Computed values

formula & symmetry & case & functional & IP [eV] \\
\hline
CrBO4 & I-4 & (100) surface, 4.6 Å film & r²SCAN+rVV10 & 7.17 \\
CdGeO$_{3}$ & C2/c & (001) surface, 5.3 Å film & PBEsol+D3(BJ) & 6.12 \\